First-principles data

Within SevenNet-l3i5 (machine-learned potential), CuNi₃Au₃In₃ in P3m1, No. 156 is found to have a bulk modulus of 102 GPa.
SnTiO₃ in I4/m, No. 87 was studied in DFT-PBEsol, where its formation energy equals -2.37 eV per atom.
Within LAK, AuAlO2 in Pna21 (on the lattice of AgAlO2) is found to have a theoretical smallest direct gap of 1.614 eV.
ZrSeTe in I212121 was studied in DFT-PBEsol, where its onset of strong absorption (10 per μm) equals 1.551 eV, its reflectance at 589 nm equals 38.03 %, its refractive index at 589 nm equals 3.754, its extinction coefficient at 589 nm equals 1.276, its refractive index at 193 nm equals 1.482 and its extinction coefficient at 193 nm equals 1.250.
Within PET-MAD-S 1.6 (machine-learned potential), chalcopyrite cadmium silicon diarsenide is found to have a shear modulus (Hill average) of 34.00 GPa, a Young's modulus (Hill average) of 86.63 GPa, an elastic constant C11 of 98.73 GPa, an elastic constant C12 of 47.99 GPa, an elastic constant C13 of 49.89 GPa and an elastic constant C33 of 83.22 GPa.
MnSn6 in Cmcm (at 4 GPa) was studied in DFT-r2SCAN, where its longest distance from Mn to its first shell of neighbours equals 3.248 Å and its change in volume equals -6.562 %.
Within DFT-HSE06, Sn₂Ge₂SeSTe₂ in Pm, No. 6 is found to have a shortest distance from Se to its first shell of neighbours of 2.833 Å and a longest distance from Se to its first shell of neighbours of 3.073 Å.
TlGaSTe in P3m1, No. 156 was studied in HSE06+D3(BJ), where its density of states within about 0.2 eV of the Fermi level equals 0.047 states/eV per atom.
Within DFT-PBEsol, ordered Ge₀.₂Si₀.₈C in Cm, No. 8 (remark: doubtful) is found to have an electron effective mass of 0.29 electron masses.
ordered Zn₀.₅Cd₀.₅Te in P4̄m2, No. 115 (uniaxially strained by -1.5% along [110]) was studied in DFT-r2SCAN, where its lattice constant a equals 4.443 Å, its lattice constant c equals 12.84 Å, its density equals 5.676 g/cm³, its mean distance to the nearest neighbour equals 2.722 Å, its shortest distance from Cd to its first shell of neighbours equals 2.815 Å and its longest distance from Cd to its first shell of neighbours equals 2.820 Å.
Within HSE06+BSE, MoF₆ (molybdenum(VI) fluoride) in P3̄1m, No. 162 is found to have a binding energy of the lowest direct exciton of 3.848 eV and an energy of the lowest bright exciton of 2.682 eV.
Within DFT-r2SCAN, Pt₄CuZn₃ in I4/mmm, No. 139 (biaxially strained by -3% in the (110) plane) is found to have a lattice constant a of 4.025 Å, a lattice constant c of 13.49 Å, a density of 15.84 g/cm³, a mean distance to the nearest neighbour of 2.623 Å, a shortest distance from Pt to its first shell of neighbours of 2.623 Å and a longest distance from Pt to its first shell of neighbours of 2.935 Å.
Within SCAN, Cs₄K₂SbP in P6̄m2, No. 187 (uniaxially strained by +2% along [0001]) (remark: doubtful) is found to have a hole mass (harmonic mean over directions) of 1.591 m_e.
LaMnAl₆ in P4/mmm, No. 123 (NM calculation) was studied in DFT-HSE06, where its theoretical band gap equals 0.00 eV.
RbBaP in F4̄3m, No. 216 was studied in PET-OMAD-S (machine-learned potential), where its bulk modulus equals 20 GPa.
Cu2CrGaO4 in P-3m1 (spins parallel) was studied in DFT (LDA), where its largest spin moment on one atom equals 2.644 μB.